According to DFT (r2SCAN), O_i–Va_Hf in hafnium monosilicide (No. 62) has a relaxation volume (192-site supercell) of 2.8 Å³, a distance from the defect atom to the nearest Si atom of 1.74 Å, a distance from the O defect atom to the center of the vacant site of 1.79 Å and a Bader charge of the O defect atom of -1.52 e.
At the r²SCAN on r²SCAN+rVV10 geometries level, a surface O atom (bonded to H, O and Hf; accepting an H bond from O; 0.8 Å above the adsorbate-free surface's top heavy atom) beside reacted XeF2 (split into Xe (with no bond to the surface) and 2 × F (on Hf)) on OH-terminated m-HfO2(001) (7.6 bridging OH nm⁻²) (coverage 0.95 per nm²) (remark: other products may be lower) shows a Bader charge of O (ground state) of -0.69 e.
According to harmonic transition-state theory on optB88-vdW//rev-vdW-DF2, the reaction Ni(CH3CH(CH2)CH3)Cl* → NiCl* + CH3CH(CH2)CH3* on Al-terminated NiAl(100) (remark: the same calculation in rev-vdW-DF2 missed its lab check on barriers; the saddle has no imaginary mode on a rigid slab) has a log10 of the forward rate constant in s⁻¹ (200 °C) of 8.1, a log10 of the forward rate constant in s⁻¹ (300 °C) of 9.0, a log10 of the forward rate constant in s⁻¹ (400 °C) of 9.6 and a log10 of the backward rate constant in s⁻¹ (300 °C, per site at unit coverages) of 6.3.
According to B3LYP-D4/C-PCM, the first intermediate in the aqueous cleavage of the Si-N bond of Si(OH)3-N(SiH3)2 (a cluster model of silicon nitride) by H2O2 (keeping its O-O bond) (3 further explicit waters, etchant at 1 mol/L, associative path; at this point: adduct) has a Si-N distance (bond to the leaving group) of 1.762 Å.
According to rev-vdW-DF2, an ordered monolayer of the carboxylic acid C19H38O2 (R-COOH → RCOO* + H*, R = octadecyl, H* on a surface anion) on unmodified AlN (10-10) surface (3.24 molecules per nm², 1 per cell) (remark: this kind of calculation missed its lab check; such changes were mostly too negative) has a change in work function on coating (the step in the vacuum level, with no band bending) of -1.49 eV.
According to rev-vdW-DF2, the band of the symmetric C-H stretch of CH3 bonded to Pt (2 modes per cell) at the reacting site after the step Pt(MeCp)Me3 → Pt(MeCp)Me2* + Me* on bare Ir(111) (1.0 nm² cell) (remark: such values missed their lab check in r2SCAN+rVV10; other bonds also changed, which the equation doesn't show; the product may have lower forms) has a harmonic wavenumber (intensity-weighted mean) of 2920 cm-1.
At the RPBE level, a single Na adatom on Cu(110) (remark: the same calculation in r2SCAN+rVV10 missed its lab check on barriers) shows a hopping diffusion barrier in the easiest direction of 0.053 eV, a hopping diffusion barrier in the second easiest direction of 0.392 eV and a barrier for exchange with a surface atom of 0.574 eV.
According to RPBE//rev-vdW-DF2, the reaction TiF4* → TiF3* + F* on Al-terminated Al3Ti(110) precovered with 15.0 F per nm² (1.4 nm² cell) (remark: the surface itself rearranges; an adsorbed state may be short-lived; the layer has a lower arrangement that the search missed; the layer rearranges into a higher form than its reference, and a lower one may exist; may include a further rebuilding of the surface; a lower path, on which other bonds change too, may exist; only an estimate, as no saddle converged; the reactant is unbound in this method, so this means little) has an activation barrier from the adsorbed reactant of 3.33 eV.
According to DFT (r2SCAN), an O atom (bonded to 2 In and 1 Ga; 3.01 Å from the defect) at interstitial H (charge +1; as a hydroxyl; nearest metals Ga at 2.4 Å, In at 2.5 Å, In at 2.8 Å, In at 2.9 Å and In at 3.0 Å) in amorphous In-Ga-Zn oxide (In:Ga:Zn = 3:2:1) (remark: such values missed their lab check; a learned potential made the glass) has a quadrupole coupling C_Q of ¹⁷O of 4.64 MHz and a field-gradient asymmetry η of 0.65.
According to r²SCAN+rVV10, Hf(NEtMe)4 adsorbed on GaN(0001), with OH on three in four of the top Ga atoms and H2O on the rest (coverage 0.95 per nm², intact) (remark: the slab has an unscreened polarization field; the surface is metastable, as it has a lower form) has a shortest bond from adsorbate Hf to surface O of 2.44 Å, a shortest hydrogen bond (O-H···N, from the surface's H to the acceptor) of 1.85 Å, a largest change in Hf-N bond length on adsorption of 0.090 Å, a largest change in C-N bond length on adsorption of 0.020 Å and a largest change in C-H bond length on adsorption of -0.010 Å.
At the DFT (r2SCAN) level, an O atom (neighbours Ga at 1.90 Å (which has 3 O), Ga at 1.91 Å (5 O), In at 2.14 Å (6 O); 2.98 Å from the defect) at an O vacancy holding one H (charge -1; as H on metal; the missing O was bonded to 3 Ga; nearest metals Ga at 1.9 Å, Ga at 2.2 Å, Ga at 2.5 Å, Ga at 2.5 Å and Ga at 2.9 Å) in amorphous In-Ga oxide (In:Ga = 1:2) (remark: not checked against measurements; a learned potential made the glass; metals trap two of the electrons, and in HSE06 such forms are almost never as stable as charge +1; includes a lasting rearrangement of the glass; without the cell's charged background, about 0.2 eV higher per unit of positive charge; with the core hole its sign may differ) shows an initial-state O 1s binding-energy shift (relative to its element's mean in the defect-free film) of -0.12 eV and an initial-state O 1s binding-energy shift (relative to the same atom without the defect) of -0.57 eV.
According to hybrid DFT (HSE06), Ag_i in α-aluminum(III) oxide (charge +2, spin 1/2, about Ci symmetry, nucleus: O with 4 Al at 1.85 to 1.98 Å, 4.63 Å from the atom with the most spin, mean of 2 alike) has a principal ¹⁷O hyperfine value (smallest in size) of -1.01 MHz, a principal ¹⁷O hyperfine value (middle in size) of -1.04 MHz, a principal ¹⁷O hyperfine value (largest in size) of -4.33 MHz and a core-polarization part of the isotropic ¹⁷O hyperfine coupling of 0.79 MHz.